DFT results

At the MS0 level, W2Ir3Pt3 (space group P-6m2, #187) (constrained to the W2Ir3Co3 lattice) shows a N(E) within ~0.2 eV of E_F of 0.720 states/eV per atom.
According to rev-vdW-DF2, VSe5 (space group Cmcm, #63) (FM state) has a calculated electronic band gap of 0.00 eV.